Sc2Pt2GaAl3 [Cm] was studied in r2SCAN meta-GGA, where its formation energy equals -1.03 eV atom⁻¹.